formula  symmetry  case  theory  relative change in the (0001) interplanar spacing [%]
theta-TaN  #187  (0001) in-plane biaxial strain of +3%  DFT (PBE)  -0.978
Al3 Zr4  #191  (0001) in-plane biaxial strain of -1.2%  DFT (r2SCAN)  0.705
S1 Se1 W1  #187  (0001) in-plane biaxial strain of -1%  PBE+D3(BJ)  0.345
Bi2 S1 Te2  #166  (0001) in-plane biaxial strain of +0.8%  PBE+D3(BJ)  -0.952
Ga1 In1 O4 Zn1  #160  (0001) in-plane biaxial strain of +0.8%  DFT (PBE)  -0.758
trigonal GeSb4Te7  -  (0001) in-plane biaxial strain of +1.2%  rVV10  -1.284
ordered Ge0.3Si0.7  #160  (0001) in-plane biaxial strain of +3%  DFT (PBE)  -1.025
Ag1 Co1 Cu1 Pd1  #156  (0001) in-plane biaxial strain of +1.6%  DFT (PBEsol)  -1.416